{"compound": "YFeSi", "space_group": "#129", "method": "PBEsol+SOC", "calculated energy band gap [eV]": 0.00}
{"compound": "ZrSnTe4", "space_group": "Cmc21", "method": "HSE12", "calculated energy band gap [eV]": 0.82}
{"compound": "Fr2Na3I5", "space_group": "#12", "system": "(010) surface plane, 9.9 Å thick layer", "method": "HSE03", "calculated energy band gap [eV]": 3.66}
{"compound": "VMo8", "space_group": "I4/mmm", "system": "(110) surface, 13.2 Å film", "method": "GGA-PBEsol", "calculated energy band gap [eV]": 0.00}